Simulation summary

single Ni atom on freestanding graphene with a four-atom vacancy (one C atom and its three neighbours missing) by HSE06+rVV10 on r2SCAN+rVV10 geometries (remark: the same calculation in r2SCAN+rVV10 missed its lab check) -> −ΔE$_{ads}$ at the most stable site, relative to the free atom 3.74 eV, ΔE at the most stable site, relative to an adatom on the defect-free sheet -3.18 eV
one Cd atom on free-standing pristine monolayer h-BN by HSE06+rVV10 on r2SCAN+rVV10 geometries (remark: the same calculation in r2SCAN+rVV10 missed its lab check) -> −ΔE$_{ads}$ at the most stable site, relative to the free atom 0.16 eV, relative energy of the permeation transition state (reference: isolated atom) 10.74 eV
single Mg atom on unsupported graphene with a six-carbon pore, one hexagon in size, whose 6 pore-edge atoms are substituted by N by r2SCAN+rVV10 (remark: this method missed its lab check) -> −ΔE$_{ads}$ at the most stable site, relative to the free atom 4.35 eV, most favourable site energy per Mg atom relative to bulk Mg -2.54 eV, ΔE at the most stable site, relative to an adatom on the defect-free sheet -4.21 eV
single Li atom on freestanding monolayer 1H-MoSe$_2$ with one Mo and its six coordinating Se atoms removed by rev-vdW-DF2 on r2SCAN+rVV10 geometries (remark: the same calculation in r2SCAN+rVV10 missed its lab check; the empty opening is metastable) -> −ΔE$_{ads}$ at the most stable site, relative to the free atom 3.12 eV, ΔE at the most stable site, relative to an adatom on the defect-free sheet -1.72 eV
single Ag atom on free-standing monolayer 1H-WS$_2$ with one S of the top layer substituted by O by r2SCAN+rVV10 (remark: this method missed its lab check) -> −ΔE$_{ads}$ at the most stable site, relative to the free atom 0.75 eV, relative energy of the permeation transition state (reference: isolated atom) 6.36 eV, most favourable site energy per Ag atom relative to bulk Ag 2.42 eV, energy at the through-sheet saddle point with respect to bulk silver 9.53 eV, ΔE at the most stable site, relative to an adatom on the defect-free sheet -0.04 eV, E$_{TS}$ for penetration vs. adatom on the pristine sheet 7.07 eV
one Nb atom on a free-standing pristine PtSe$_2$ monolayer with the octahedral 1T structure by r2SCAN+rVV10 (remark: this method missed its lab check) -> −ΔE$_{ads}$ at the most stable site, relative to the free atom 5.93 eV, most favourable site energy per Nb atom relative to bulk Nb 0.83 eV
aluminum (Al) [Fm$\bar{3}$m, no. 225], Ti_Al-O_i pair, 108-atom host supercell by r²SCAN (remark: not checked against measurements; the interaction reaches far, so further shells and periodic images may matter) -> maximum binding energy among the configurations examined (attraction positive) 0.096 eV
individual Br atom on a suspended, defect-free single-layer h-BN membrane by HSE06-D3(BJ) on r2SCAN+rVV10 geometries (remark: barely checked against measurements) -> energy required to remove the atom from its most stable site to the free-atom state 0.43 eV, energy relative to ½ Br2 (at its deepest site) 0.72 eV
K adatom on free-standing DV-graphene by RPBE on r2SCAN+rVV10 geometries (remark: the same calculation in r2SCAN+rVV10 missed its lab check) -> −ΔE$_{ads}$ at the most stable site, relative to the free atom 1.81 eV, relative energy of the permeation transition state (reference: isolated atom) 5.64 eV, ΔE at the most stable site, relative to an adatom on the defect-free sheet -0.92 eV, E$_{TS}$ for penetration vs. adatom on the pristine sheet 6.52 eV
single Li atom on unsupported graphene with a six-carbon pore, one hexagon in size, whose 6 pore-edge atoms are substituted by O by RPBE on r2SCAN+rVV10 geometries (remark: the same calculation in r2SCAN+rVV10 missed its lab check) -> −ΔE$_{ads}$ at the most stable site, relative to the free atom 1.58 eV, ΔE at the most stable site, relative to an adatom on the defect-free sheet -0.55 eV
single Ti atom on free-standing ML 1H-WS$_2$ with a pair of nearest-neighbour vacant S columns by r2SCAN+rVV10 (remark: this method missed its lab check) -> −ΔE$_{ads}$ at the most stable site, relative to the free atom 5.11 eV, relative energy of the permeation transition state (reference: isolated atom) -2.27 eV, most favourable site energy per Ti atom relative to bulk Ti -0.23 eV, energy at the through-sheet saddle point with respect to bulk titanium 2.61 eV, ΔE at the most stable site, relative to an adatom on the defect-free sheet -3.23 eV, E$_{TS}$ for penetration vs. adatom on the pristine sheet -0.39 eV
lone Mg atom on a substrate-free pristine 1H-NbS$_2$ single layer by RPBE on rev-vdW-DF2 geometries (remark: the same calculation in r2SCAN+rVV10 missed its lab check) -> −ΔE$_{ads}$ at the most stable site, relative to the free atom 2.44 eV, relative energy of the permeation transition state (reference: isolated atom) 1.37 eV